{"formula": "Sm3(BO3)S3", "sg": "P-1, no. 2", "xc": "r²SCAN", "clamped-ion dielectric permittivity ε(∞)": 5.43}
{"formula": "WOBr3", "sg": "Immm, no. 71", "xc": "r²SCAN", "clamped-ion dielectric permittivity ε(∞)": 5.78, "frequency of the lowest-lying optical mode [cm⁻¹]": -29, "highest optical phonon frequency for q → 0 including the nonanalytic term [cm⁻¹]": 740, "greatest of the three principal refractive indices": 2.73, "largest principal component of the Born dynamical charge on tungsten [e]": 11.73}